First-principles data

| Crystal | Case | Functional | Remark | E_vac − E_F [eV] |
|---|---|---|---|---|
| ordered BiSbSe0.5Te2.5 | iodine replacing tellurium (I_{Te}) (next to 1 Bi and 2 Sb) in a sheet, x_I = 10% | DFT-LDA | doubtful | 4.3 |